According to r2SCAN+U, Mn5SiO12 (Cmmm, orthorhombic) has a largest atomic moment of 2.52 μB, a magnetisation of 0.00 T and a lead of parallel spins over the best other order of -30.9 meV per magnetic atom.
According to r2SCAN meta-GGA, CrV7O12 (R3) (remark: the magnetic order is undecided) has a largest atomic moment of 2.26 μB, a magnetisation of 0.41 T, a size of the spin polarisation at Fermi level of 100 % and a lead of parallel spins over the best other order of -24 meV per magnetic atom.